Calculated properties

fcc Cu(111) / 4 atomic planes of Mo2N (fcc metal with ordered N in half of its octahedral holes)(001) / fcc Cu(111) junction, layers named in order from the bottom, domain matching 10:3:10 in surface cells, strain within 2%, close-packed rows offset in azimuth by 14° then 14° relative to the preceding layer, one lead twinned relative to the other | r2SCAN (remark: an idealized interface) | interlayer separation, lower copper to Mo2N 2.33 Å | minimum Cu–N separation across the lower Cu/Mo2N interface 2.20 Å | minimum Cu–Mo separation across the lower Cu/Mo2N interface 2.59 Å
stack of hcp titanium (0001) topped by hcp ruthenium (0001), layers listed bottom to top, 13:16 commensurate supercell, up to 1.1% strain, close-packed directions misaligned by 14° between successive crystals | r2SCAN (remark: an idealized interface) | Ti–Ru interlayer distance (Ti below, Ru above) 2.16 Å | shortest Ti–Ru distance across the interface between the lower Ti and upper Ru slabs 2.31 Å
L12 Al3Sc(111) / 3 atomic planes of Ta-terminated rock-salt TaN(111) / L12 Al3Sc(111) junction, bottom-to-top order, 4:13:4 commensurate interface supercell (surface cells per layer), max. strain 2.1%, layer-to-layer twist of close-packed rows 14°, then 14°, top and bottom electrodes aligned | r2SCAN (remark: an idealized interface) | vertical distance between the facing atomic planes of TaN and the Al3Sc above it 2.41 Å | d_min(N-Al) between the TaN and the top Al3Sc 3.58 Å | d_min(N-Sc) between the TaN and the top Al3Sc 3.77 Å | d_min(Ta-Al) between the TaN and the top Al3Sc 2.65 Å | d_min(Ta-Sc) between the TaN and the top Al3Sc 2.84 Å
the Ti-terminated rock-salt TiN(111) / fcc Ir(111) junction, listed from the bottom up, matched at 13:16 surface cells, strained by up to 0.4%, each crystal's close-packed rows turned from the last one's by 14° | r2SCAN (remark: an idealized interface) | interlayer spacing (between the lower TiN and the upper Ir) 2.20 Å | minimum N-Ir distance between the bottom TiN layer and the top Ir layer 3.37 Å | minimum Ti-Ir distance between the bottom TiN layer and the top Ir layer 2.39 Å
the hcp Re(0001) / bcc Mo(110) junction, listed from the bottom up, matched at 15:14 surface cells, strained by up to 0.7%, each crystal's close-packed rows turned from the last one's by 11° | r2SCAN (remark: an idealized interface) | Re–Mo interlayer distance (Re below, Mo above) 2.32 Å | shortest Re–Mo distance across the interface between the lower Re and upper Mo slabs 2.52 Å
bcc W(110) / Ti-terminated C49 TiSi2(010) junction, stack given from the bottom up, 9/5 in-plane cell matching, maximum strain 1.8%, parallel close-packed rows | r2SCAN (remark: an idealized interface; a lower structure may exist) | interface plane spacing, W (lower) / TiSi2 (upper) 2.32 Å | smallest W–Si spacing between the lower W and the upper TiSi2 2.56 Å | smallest W–Ti spacing between the lower W and the upper TiSi2 2.68 Å
bcc W(110) / 1 atomic plane of rock-salt TiN(001) / bcc W(110) junction, lowest layer named first, shared in-plane supercell holding 15:12:15 surface cells, peak strain 2.2%, angle between close-packed rows across the lower interface 8°, across the upper 8° | r2SCAN (remark: an idealized interface; a layer is distorted or partly rebuilt; a lower structure may exist) | interlayer gap between the TiN and the upper W 2.39 Å | smallest nitrogen-tungsten distance between the TiN and the upper W 2.02 Å | smallest titanium-tungsten distance between the TiN and the upper W 2.77 Å
W (bcc)/Al (fcc) heterojunction with (110)/(111) interface planes, layers listed bottom to top, 14:15 commensurate supercell, up to 1.6% strain, close-packed directions misaligned by 11° between successive crystals | r2SCAN (remark: an idealized interface) | W–Al interlayer distance (W below, Al above) 2.13 Å | shortest W–Al distance across the interface between the lower W and upper Al slabs 2.61 Å